Computed values

crystal, space group, case, functional, remark, result, experimental value
trigonal P, #164, "2D sheet, 3 monolayers", HSEsol, -, calculated electronic band gap 1.27 eV, "P (phosphorene (black phosphorus)): optical gap = 1.75 eV (263 K, exciton PL peak, monolayer, photoluminescence peak)"
GeBiGaTe4, R3m, -, rev-vdW-DF2, -, V/N 29.6 A^3/atom, -
Ga3N2P, C2, -, GGA-PBEsol, -, V/N 13.8 A^3/atom, -
Al1 In1 O3, -, "slab cut parallel to the (100) plane, ca. 10 Å thick, in the ordered crystal's own setting, outermost O sites occupied by S", HISS, -, calculated lowest direct band-gap energy E_dir 3.373 eV, -
cubic Ni3 Sb1, #223, -, vdW-DF, -, density of states within about 0.4 eV of the Fermi energy 1.199 states/eV per atom, -
cubic Fe1 Ga1 Ir1 Ti1, #216, "(110) face, slab thickness = 4.2 Å", r²SCAN, doubtful, total magnetic moment per atom 0.38 μB/atom, -
orthorhombic Ge3 Mo12 Pt1, #47, "neutral vacancy on the Ge sublattice (site 2 of 2), 32-site supercell, all Δμ = 0 relative to the elemental phases", r²SCAN, -, E_f 3.35 eV, -
trigonal C1 F2 Sc2, #164, "2D sheet, 2 monolayers", r2SCAN+D3(BJ), -, cleavage energy 0.54 J m-2, -